DFT-r2SCAN gives a Re-for-Mo substitution (Re$_{Mo}$) in A15 Mo$_3$Al (substituted fraction x = 1/24) an a of 4.942 Å, a ⟨d$_{NN}$⟩ (dopant site, 14-fold coordination) of 2.867 Å and a lattice volume change on a per-atom basis of -0.220 %.
DFT-r2SCAN predicts that In$_5$N$_2$AsSb$_2$ (Cm, No. 8) has an a of 13.78 Å, a length of lattice vector b of 4.049 Å, a length of lattice vector c of 10.18 Å, a crystallographic density D$_x$ of 6.229 g/cc, a mean nearest-neighbor separation of 2.357 Å and a lattice parameter β (conventional cell) of 120.2 deg.
DFT-PBEsol gives Ge6SSe2Te3 (P1) an a of 4.021 Å, a length of lattice vector b of 6.956 Å and a length of lattice vector c of 10.88 Å.
DFT-r2SCAN gives Cu$_5$Hg$_2$Ga (Fmmm, No. 69) (remark: doubtful: the k-mesh, or the interpolation on it, may be too coarse) an a of 5.917 Å and a length of lattice vector b of 6.080 Å.
DFT-r2SCAN gives Mn substituting for In (site 1 of 2) in InSb (Cmcm) (16.7% Mn) an a of 5.993 Å, a length of lattice vector b of 6.106 Å, a length of lattice vector c of 18.26 Å, a ⟨d$_{NN}$⟩ (dopant site, 8-fold coordination) of 3.196 Å and a lattice volume change on a per-atom basis of -3.088 %.
DFT-r2SCAN predicts that a Fe-for-Ir substitution (Fe$_{Ir}$) in Ca$_5$Ir$_3$O$_{12}$ (P$\bar{6}$2m, No. 189) (substituted fraction x = 1/6) has an a of 9.372 Å, a length of lattice vector c of 3.205 Å, a ⟨d$_{NN}$⟩ (dopant site, 6-fold coordination) of 2.002 Å and a lattice volume change on a per-atom basis of -0.087 %.
DFT-r2SCAN gives Co$_{19}$PdB$_8$P$_4$ (C2/m, No. 12) an a of 7.695 Å, a length of lattice vector b of 9.999 Å and a length of lattice vector c of 7.717 Å.
DFT-r2SCAN predicts that a Se-for-P substitution (Se$_{P}$) (next to 2 Ga and 2 In) in ordered In$_{0.2}$Ga$_{0.4}$Al$_{0.4}$P (I$\bar{4}$m2, No. 119) (dopant: Se, 10%) has an a of 3.945 Å, a length of lattice vector c of 27.95 Å, a ⟨d$_{NN}$⟩ (dopant site, 4-fold coordination) of 2.613 Å and a lattice volume change on a per-atom basis of 1.591 %.